Calculated properties

In-Ga-O in the amorphous phase (In:Ga at. ratio 1:5), Ga atom (neighbours O at 1.89, 1.91, 1.93, 1.99 and 2.09 Å; nearest metal Ga at 2.94 Å; 4.52 Å from the defect) at an O vacancy holding one H (charge 0; as H on metal; the missing O was bonded to 3 Ga; nearest metals Ga at 1.8 Å, Ga at 2.1 Å, Ga at 2.1 Å, In at 3.2 Å and Ga at 3.4 Å) by r²SCAN (remark: a learned potential made the glass; it may ionize in a larger cell; this form is never the stable one in HSE06) -> s-channel spin population in the atom's projector augmented-wave sphere 0.007 electrons, p contribution to the atom's net spin in its projector augmented-wave (PAW) sphere 0.005 electrons, local d spin magnetization in the PAW sphere 0.001 electrons
Br-terminated Ge(100)-(2×1) (one Br per dimer atom), etch step (*Ge)GeBr3 + HCl(g) → *GeH + GeBr3Cl(g) (HCl breaking the last Ge-Ge back bond; once the site has reacted with 2 Br2), periodic slab with a lateral area of 1.28 nm² by HSE06-D3(BJ)//r2SCAN+rVV10 (remark: not checked against measurements; includes the strain of a crowded layer; may include the relief of strain in an etched pit; other bonds change too) -> E_rxn (non-interacting products minus non-interacting reactants) -1.79 eV, reaction energy from separated reactants to adsorbed products -2.19 eV, desorption energy E_des of the volatile product 0.40 eV
diffusion of the pair of substitutional Cl and a vacancy on Al sites along the Σ3 (112)[1-10] symmetric tilt grain boundary in L12 Al3Sc by RPBE (remark: not checked against measurements) -> migration barrier along [1-10] 1.70 eV, migration barrier along [11-1] 1.64 eV, excess migration barrier over bulk for the easiest direction 0.23 eV, migration barrier in the easiest direction minus the bulk's, plus the segregation energy -1.16 eV
InGaZnO4 [P2/m], Li on Zn's site next to Mg on Zn's site, Ga and Zn ordered in rows, charge +1, spin 1, about Cs symmetry, nucleus: In with 6 O at 2.15 to 2.26 Å, 3.1 Å from the atom with the most spin, mean of 2 alike by r2SCAN on HSE06 geometries -> ¹¹⁵In nuclear quadrupole coupling constant 194 MHz, spin density integrated over the atom's Voronoi cell -0.003 electrons
gas-phase ion-pair formation e⁻ + Hf(NMe2)3(OSiH3) → Hf(NMe2)2(OSiH3)⁺ + NMe2⁻ + e⁻ by r2SCAN-D4//ωB97X-D3(BJ) (remark: not checked against measurements) -> 0 K thermochemical threshold energy 9.14 eV
amorphous multicomponent oxide with In, Ga and Zn cations in a mole ratio of 3:1:1, O atom (bonded to 3 In; to 3 In and 1 Ga without the defect; 3.36 Å from the defect) at an O vacancy (charge 0; the missing O was bonded to 4 In; nearest metals In at 1.8 Å, In at 2.1 Å, In at 2.4 Å, In at 2.6 Å and In at 3.8 Å) by HSE06 on r2SCAN geometries (remark: such values missed their lab check; a learned potential made the glass) -> electric quadrupole coupling constant C_Q of the O-17 nucleus 3.44 MHz
InAl3As4 [P-43m], Cr_Al defect, chemically ordered alloy by r²SCAN -> nearest-neighbour Cr–As distance, charge state -2 2.52 angstrom, displacement of Cr from the lattice site in charge state -2 0.01 angstrom
reaction AlCpI* → AlI* + (Cp)* on Al/Cu-terminated η2-CuAl(001) (axes b < c < a) by harmonic transition-state theory on r2SCAN+rVV10//rev-vdW-DF2 (remark: the same calculation in rev-vdW-DF2 missed its lab check on barriers; the saddle has no imaginary mode on a rigid slab) -> log10 of the backward rate constant in site⁻¹ s⁻¹ at 300 °C and unit coverages 6.1
Ga-Zn-O in the amorphous phase (Ga:Zn at. ratio 1:1), O atom (bonded to 1 Ga and 3 Zn; 3.01 Å from the defect) at an O vacancy (charge +2; the missing O was bonded to 2 Ga and 2 Zn; nearest metals Ga at 1.8 Å, Ga at 2.0 Å, Zn at 2.1 Å, Zn at 2.6 Å and Zn at 3.4 Å) by LAK on r2SCAN geometries (remark: such values missed their lab check; a learned potential made the glass) -> electric quadrupole coupling constant C_Q of the O-17 nucleus 2.70 MHz
VOCl2 + CH3Cl abstraction channel of the gas-phase VOCl3 + CH3 reaction by CCSD(T)//ωB97X-D3(BJ) (remark: the same calculation in ωB97M-V missed its lab check on transition metals' reaction enthalpies) -> 298 K reaction enthalpy -30.4 kJ mol⁻¹
W on Hf's site near the interface of monoclinic HfO2(001) on amorphous SiO2, 1.1 Å into the monoclinic HfO2 from interface 2, at a site bonded to 7 O by HSE06 (remark: one site in one model; this method missed its lab check) -> isotropic W-183 hyperfine coupling constant of the atom with the largest spin density, charge state -2 21.2 MHz
pristine (0001) surface of hexagonal La2O3, ordered monolayer of the phosphonic acid C10H6F17O3P (R-PO(OH)2 → RPO3H* + H*, R = 1H,1H,2H,2H-perfluorodecyl, H* on a surface anion), grafting density 3.74 molecules/nm², 2 per simulation cell by rev-vdW-DF2 (remark: not checked against measurements; protons moved, so the layer isn't quite the equation's product; includes a rearrangement of the surface) -> monolayer formation energy per molecule from the uncoated substrate and the vapor (negative values favorable) -4.06 eV, area-normalised energy of reaction between the uncoated substrate and the vapour (negative when exothermic) -15.2 eV/nm²